Cd5S3SeTe (Imm2) / Stillinger-Weber (force field) (remark: without LO-TO splitting) / highest Γ-point phonon frequency 374 cm⁻¹
B20 RuSi, 1.5 GPa / DFT-PBEsol (remark: without LO-TO splitting) / highest Γ-point phonon frequency 452 cm⁻¹